Calculated properties

Crystal & Space group & Theory & Result \\
\hline
InMnLi$_2$S$_4$ & P2/m, monoclinic & r²SCAN & PDOS(E$_F$) of manganese 3d orbitals per eV per atom of Mn 0.52; PDOS(E$_F$) of indium 5s orbitals per eV per atom of In 0.003; PDOS(E$_F$) of indium 5p orbitals per eV per atom of In 0.011; PDOS(E$_F$) of sulfur 3p orbitals per eV per atom of S 0.29 \\
GaSrTeO$_6$ & P$\bar{3}$1c, trigonal & r²SCAN & PDOS(E$_F$) of strontium 4d orbitals per eV per atom of Sr 0.073; PDOS(E$_F$) of gallium 4s orbitals per eV per atom of Ga 0.00; PDOS(E$_F$) of gallium 4p orbitals per eV per atom of Ga 0.010; PDOS(E$_F$) of tellurium 5s orbitals per eV per atom of Te 0.001; PDOS(E$_F$) of tellurium 5p orbitals per eV per atom of Te 0.004; PDOS(E$_F$) of oxygen 2p orbitals per eV per atom of O 1.25 \\